{"formula": "initially bare amorphous InGaZnO₄ surface modified by 3.4 added HF per nm²", "case": "recoil ejection of F from the surface, outward normal impulse on the fluorine atom, bound to 1 surface indium atom and recessed 0.90 Å from the highest atom, 1.16 nm² simulation cell at 0 K", "xc": "r²SCAN", "remark": "a learned potential made the glass", "pre-recoil F–In bond distance between the kicked species and the surface [Å]": 2.05, "net atomic charge from Bader analysis of the F atom about to be kicked [e]": -0.76, "average Bader charge on the bonded In neighbours prior to recoil [e]": 1.99}